DFT results

Task: estimate the PET-OMat-S (machine-learned potential) result for Cd₂InVAs₄ (#82) (+0.75% (001) biaxial strain).
Answer: energy relative to the unstrained cell 0.488 meV/atom and mean in-plane stress, positive in tension 0.369 GPa